1. W at the Σ5 (310)[001] symmetric tilt grain boundary in fcc Cu, with 1.24 solute atoms per square nanometre: DFT (r2SCAN) (remark: this method missed its lab check) segregation energy at the most stable site, relative to the most stable site in bulk Cu (negative = bound) -0.72 eV